[DFT-r2SCAN] Y2FeCoGe2C in #8, (20-1) slab, Ge-terminated, with Fe beneath: E_vac − EF = 4.82 eV